1. HCOOH(ad) → COOH(ad) + H(ad) on Cp/Mo(321) (Cp precoverage 2.4 × 10¹⁴ cm⁻²), 1.67 nm² surface supercell: optB88-vdW//rev-vdW-DF2 (remark: the same calculation in rev-vdW-DF2 missed its lab check on clean surfaces' barriers; the layer has a lower arrangement that the search missed; the barrier may be far too high, as the path may not begin at the reactant's lowest pose; any barrier to entering the layer is left out) energy of the transition state relative to the gas-phase reactant -0.95 eV
2. the reaction RhCl(PF3)2* → RhCl(PF3)* + PF3* on Rh(211) precovered with 7.9 CH3 per nm², 1.78 nm² cell: optB88-vdW//rev-vdW-DF2 (remark: the same calculation in rev-vdW-DF2 missed its lab check on clean surfaces' barriers; the layer rearranges into a higher form than its reference, and a lower one may exist; the search may have missed a lower arrangement of the layer; only an estimate, as no saddle converged) energy of the transition state relative to the gas-phase reactant -0.68 eV
3. RuCl4(a) → RuCl3(a) + Cl(a) on the Ru(0001) surface with a preadsorbed chlorine density of 5.9 atoms/nm², 1.02 nm² cell: r2SCAN+rVV10//rev-vdW-DF2 (remark: the same calculation in rev-vdW-DF2 missed its lab check on clean surfaces' barriers; the barrier may be too high, as the path starts above the reactants' lowest state; any barrier to entering the layer is left out; only an estimate, as no saddle converged; may be bound too weakly, as this method favours another spin) energy of the transition state relative to the gas-phase reactant -2.55 eV
4. elementary step IrF6* → IrF5* + F* on Al-covered Ir(211) with 3.7 preadsorbed Al atoms per nm², 1.09 nm² surface supercell: optB88-vdW//rev-vdW-DF2 (remark: the same calculation in rev-vdW-DF2 missed its lab check on clean surfaces' barriers; the surface itself rearranges) energy of the transition state relative to the gas-phase reactant -5.89 eV
5. reaction Ni(CH2CHCH2)(Cp)* → Ni(CH2CHCH)(Cp)* + H* on Ni/Si-terminated NiSi(111) precovered with 4.3 I per nm², 1.16 nm² surface supercell: rev-vdW-DF2 (remark: this method missed its lab check on clean surfaces' barriers; the layer rearranges into a higher form than its reference, and a lower one may exist; any barrier to entering the layer is left out) energy of the transition state relative to the gas-phase reactant 0.20 eV
6. reaction Ni(EtCp)2* → Ni(EtCp)* + (EtCp)* on Al/Ni-terminated NiAl(110) precovered with 11.0 H per nm², 1.64 nm² surface supercell: optB88-vdW//rev-vdW-DF2 (remark: the same calculation in rev-vdW-DF2 missed its lab check on clean surfaces' barriers; any barrier to entering the layer is left out) energy of the transition state relative to the gas-phase reactant -0.46 eV
7. the reaction CH4* → CH3* + H* on Si-terminated MnP-type RhSi(011) (axes b < a < c) precovered with 8.8 CH3 per nm², 1.58 nm² cell: rev-vdW-DF2 (remark: this method missed its lab check on clean surfaces' barriers; the layer has a lower arrangement that the search missed; the barrier may be too high, as the path starts above the reactants' lowest state; counts from the reactant's rearranged layer; the top may be too high, as its layer is in a higher form than the reactant's; the search may have missed a lower arrangement of the layer; the barrier may be too low, as DFT didn't follow the whole path) energy of the transition state relative to the gas-phase reactant 1.78 eV, energy of the transition state less that on the clean surface, both relative to the gas 0.78 eV
8. HCl(ads) → Cl(ads) + H(ads) on NbSi2(10-12) (Si termination) with 9.1 Cl nm⁻² preadsorbed, 1.53 nm² surface supercell: optB88-vdW//rev-vdW-DF2 (remark: the same calculation in rev-vdW-DF2 missed its lab check on clean surfaces' barriers; the layer has a lower arrangement that the search missed; the surface itself rearranges; counts from the reactant's rearranged layer; the search may have missed a lower arrangement of the layer; may include a further rebuilding of the surface) energy of the transition state relative to the gas-phase reactant 0.73 eV
9. reaction Ti(N(CH3)2)4* → Ti(CH3NCH2)(N(CH3)2)3* + H* on Si-terminated C54-TiSi2(111) precovered with 8.8 Cl per nm², 1.82 nm² surface supercell: optB88-vdW//rev-vdW-DF2 (remark: the same calculation in rev-vdW-DF2 missed its lab check on clean surfaces' barriers; the layer has a lower arrangement that the search missed; the surface itself rearranges; the layer rearranges into a higher form than its reference, and a lower one may exist; may include a further rebuilding of the surface) energy of the transition state relative to the gas-phase reactant 0.46 eV